Computed values

1. Sc₃Ga₃Si in Imm2, no. 44: r²SCAN Vzz(Si) -1.48 ×10²¹ V/m², quadrupole asymmetry parameter for silicon 0.56